Computed values

rhombohedral As2 Ca1 Ga2 O7 in R32, #155 | r2SCAN | single-axis rms displacement u_rms (Ca, 0 K) 0.051 Å | single-axis rms displacement u_rms (Ga, 0 K) 0.040 Å | single-axis rms displacement u_rms (As, 0 K) 0.041 Å | single-axis rms displacement u_rms (O, 0 K) 0.066 Å
Mg2FeRuO6 in R3 | r2SCAN+U | single-axis rms displacement u_rms (Mg, 0 K) 0.049 Å | single-axis rms displacement u_rms (Fe, 0 K) 0.038 Å | single-axis rms displacement u_rms (Ru, 0 K) 0.029 Å | single-axis rms displacement u_rms (O, 0 K) 0.052 Å
IrO2F in Cc | r2SCAN | single-axis rms displacement u_rms (Ir, 0 K) 0.025 Å | single-axis rms displacement u_rms (O, 0 K) 0.054 Å | single-axis rms displacement u_rms (F, 0 K) 0.056 Å
monoclinic Mo1 O4 Tl2 in C2, #5 | r2SCAN | single-axis rms displacement u_rms (Tl, 0 K) 0.048 Å | single-axis rms displacement u_rms (Mo, 0 K) 0.044 Å | single-axis rms displacement u_rms (O, 0 K) 0.080 Å